DFT (PBEsol) run on hexagonal La2O3, -2.4% (0001) biaxial strain finished: energy relative to the unstrained cell = 14.76 meV/atom, mean in-plane stress, positive in tension = -6.237 GPa
Tersoff (force field) run on wurtzite SiGe (space group P63mc), -1.6% biaxial strain in the (0001) plane finished: energy relative to the unstrained cell = 7.027 meV/atom, mean in-plane stress, positive in tension = -3.378 GPa
DFT (PBE) run on hexagonal InN, +1.5% (0001) biaxial strain finished: energy relative to the unstrained cell = 4.867 meV/atom, mean in-plane stress, positive in tension = 3.436 GPa
DFT (PBE) run on rock-salt NaF, [111] axis strained uniaxially by +1% finished: energy relative to the unstrained cell = 0.276 meV/atom, uniaxial stress, positive in tension = 0.682 GPa
DFT (PBEsol) run on Au (space group Fm-3m), -1% biaxial strain in the (001) plane (remark: doubtful) finished: energy relative to the unstrained cell = -0.181 meV/atom
DFT (PBE) run on In (space group I4/mmm), +1.5% (110) biaxial strain, out-of-plane dimension fixed (remark: doubtful) finished: energy relative to the unstrained cell = 4.228 meV/atom
PET-OMAD-S (machine-learned potential) run on Sc2InN3 (space group I4/mmm), under uniaxial strain of +2.4% in the [001] direction, other dimensions fixed finished: energy relative to the unstrained cell = 5.650 meV/atom, uniaxial stress, positive in tension = 6.175 GPa
MEAM (force field) run on rock-salt NbC, +3% (001) biaxial strain finished: energy relative to the unstrained cell = 34.57 meV/atom, mean in-plane stress, positive in tension = 14.60 GPa